Calculated properties

compound & system & theory & remark & adsorbed-product state energy with respect to the isolated reactants [eV] & ΔE$_{rxn}$ (separated reactants → separated products) [eV] \\
\hline
a-HfO$_{2}$ (6.7 OH/nm²) & reaction O-H* + Hf(NMe2)4 → O-Hf(NMe2)3* + HNMe2 (Hf(NMe2)4 = tetrakis(dimethylamido)hafnium) at a full inhibitor layer of 1,2-ethanedithiol (bound by ethanedithiol + OH* → C2H5S2* + H2O; 3.3 per nm²), less one molecule per cell,, 1.19 nm² cell & ωB97M-V//r²SCAN+rVV10 & not checked against measurements; one patch of a glass that a learned potential made & -2.03 & -1.71 \\